Computed values

With HISS, we obtain for O_i in a-InGaZnO4 (at a site where it rests at charge 0 as a peroxide ion, with O bonded to Ga at 1.86 Å, and O bonded to Zn at 2.01 Å, In at 2.15 Å) (remark: a learned potential made the glass; not checked against measurements, and a related check on crystals missed; one site in one model) a transition level below conduction band (0/-2) of 1.30 eV and a transition level above valence band (0/-2) of 2.15 eV.